First-principles data

Compound; Space group; Functional; Result
Ca2Bi2O5 (calcium bismuth oxide); P2_1/c, monoclinic; r2SCAN meta-GGA; volume 15.8 Å³/atom
ZrTe5; Cm; HSE06 + SOC; "undoped conductivity over relaxation time (third, 300 K) 0.0012 ×10¹⁸ per Ω m s; undoped conductivity over relaxation time (third, 600 K) 0.047 ×10¹⁸ per Ω m s; undoped conductivity over relaxation time (third, 900 K) 0.22 ×10¹⁸ per Ω m s"
YSc(AsO4)2; I-4m2, tetragonal; r2SCAN meta-GGA; "largest Pockels coefficient 1.88 pm/V; largest n3r 12.7 pm/V; largest n3r over the permittivity along the field 1.09 pm/V"
LaPd6Si4 (lanthanum palladium silicide); P-6m2, hexagonal; r2SCAN meta-GGA; "plasma energy (a) 3.3 eV; plasma energy (c) 4.4 eV"